First-principles data

[rev-vdW-DF2] α-cristobalite SiO2(101) with 4.9 single silanols per nm², band of the Si-O stretch of OH bonded to Si (mixed with the bend of OH bonded to Si; motion of the slab's own bonds; the lower in wavenumber of 2 such; one mode per cell) at the reacting site after the step O-H* + Hf(MeCp)2Me(OMe) → O-Hf(MeCp)2Me* + MeOH, 1.6 nm² cell (remark: not checked against measurements; the product may have lower forms): IR intensity per cell from the dynamic dipole normal to the surface = 72 km/mol